Simulation summary

| Formula | Space group | Functional | Result |
|---|---|---|---|
| Y5Co2Ge | I4/mcm | r2SCAN | number of electrons in occupied 4p states per Ge atom 3.3; mean energy of the filled germanium 4p states measured from the Fermi level -2.17 eV |
| CuRuF6 | P-1, triclinic | r2SCAN | 44 component of the elastic stiffness tensor in Voigt notation 30.2 GPa; 55 component of the elastic stiffness tensor in Voigt notation 46.3 GPa; 66 component of the elastic stiffness tensor in Voigt notation 28.8 GPa; 14 component of the elastic stiffness tensor in Voigt notation -17.4 GPa; 15 component of the elastic stiffness tensor in Voigt notation 0.4 GPa; 16 component of the elastic stiffness tensor in Voigt notation -4.1 GPa |
| K2SbF5 (potassium pentafluoroantimonate) | Cmcm, orthorhombic | r2SCAN | E_form -2.8 eV per atom |
| Ti2MoS4 | C2/m, monoclinic | r2SCAN | mean net atomic charge of Ti from Bader analysis 1.61 e; mean net atomic charge of Mo from Bader analysis 1.28 e; mean net atomic charge of S from Bader analysis -1.13 e |
| Hf2NbPd | P4/mmm | r2SCAN | Hf 5d PDOS at EF (states/eV/Hf atom) 0.71; Nb 4d PDOS at EF (states/eV/Nb atom) 1.17; Pd 4d PDOS at EF (states/eV/Pd atom) 0.17 |
| Ni2RuRh5 | I4/mmm | r2SCAN | L* value 90; CIELAB a* 0.00; CIELAB b* 3; CIELAB chroma C* 3 |
| MnCoGe | P-62m, hexagonal | r2SCAN | resistivity × MFP, worst axis 26.1 ×10⁻¹⁶ Ω m²; degree of spin polarization of the current 90 % |
| BaAg2BiS4 | I-42m | r2SCAN+rVV10 | real part of the dielectric function at 633 nm 9.9; imaginary part of the dielectric function at 633 nm 2.0 |
| skutterudite iridium triphosphide | - | r2SCAN shifted to the HSE06 gap | absorption coefficient at 589 nm from direct transitions 1.2 per μm; limiting efficiency of a 0.5-micrometre-thick solar cell based on the direct absorption spectrum 5.2 % |
| C18H16Br2N4 | P2_1/c, monoclinic | r2SCAN+rVV10 | E_form 0.1 eV per atom |
| NaPtTeO6 | P-31c, trigonal | r2SCAN | shortest Te–O distance 1.95 Å; shortest Pt–O distance 1.98 Å; shortest Na–O distance 2.40 Å |
| YAg3Sc2Se6 | C2/m | r2SCAN | electron effective mass me* along the b direction 1.0 mₑ; me* at 7° from the (100) plane normal 1.1 mₑ; electron effective mass along a direction 7° from [001] 2.0 mₑ |